## rhombohedral CsGeCl3 [R3m]
r2SCAN results
formation energy: -1.54 eV per atom

## monoclinic ZrSe3 [#11]
PBE+D3 results
formation energy: -1.09 eV per atom